Simulation summary

r²SCAN predicts that a complex of C incorporated on the O sublattice and C incorporated on the O sublattice in alpha-Al2O3 (charge +2, atom: Al with 4 O at 1.73 to 2.16 Å and 2 C at 2.06 to 2.07 Å, 2.1 Å from the defect) has a ground-state Bader charge of Al of 2.46 e and a Bader charge difference Δq of Al (defective minus pristine crystal) of -0.05 e.